Computed values

Q: What does r2SCAN+rVV10 give for the Hf-Pd-Au compound HfPd4Au in F-43m, No. 216?
A: The energy of formation is -0.44 eV/atom.

Q: What does WC give for Au2 Rb2 S1 Se3 in Amm2, No. 38 (remark: doubtful: it includes the strain energy of another functional's geometry)?
A: The energy of formation is -0.56 eV/atom.